Computed values

Within AM05, Rh_{Mg} in wurtzite MgSe (1/24 substitution) is found to have a computed E_gap (HOMO-LUMO) of 0.740 eV. As_{O} (next to 2 Ge and 1 Sn) in orthorhombic GeO₄Sn (Cmmm) (1/16 substitution) was studied in DFT (PBEsol), where its computed E_gap (HOMO-LUMO) equals 0.000 eV. Within LAK, monoclinic Bi₁₂Cl₂S₁₉Sn₃ (Cm) (intermediate pair) is found to have a computed E_gap (HOMO-LUMO) of 0.000 eV. Within HSE06 hybrid DFT, F substituting for Cl in K2MnCl6 (Fm-3m) (1 in 24) is found to have a computed E_gap (HOMO-LUMO) of 1.837 eV, a net spin magnetisation per cell of 12 μ_B and a maximum spin magnetic moment on a single atom of 3.278 μ_B. Within DFT (PBEsol), Se_{N} (site 1 of 5) in trigonal Ga₈N₅P₃ (P3m1) (1/15 substitution) is found to have a computed E_gap (HOMO-LUMO) of 0.000 eV. Rh substituting for In in wurtzite InN (P63mc) (1 in 18) was studied in OFR2, where its computed E_gap (HOMO-LUMO) equals 0.022 eV. Ir substituting for Ge in Ge2N2O (Cm) (1 in 12) was studied in DFT-LDA, where its computed E_gap (HOMO-LUMO) equals 0.276 eV. trigonal Ga₃InSb₄ (P3m1) was studied in WC, where its computed E_gap (HOMO-LUMO) equals 0.000 eV.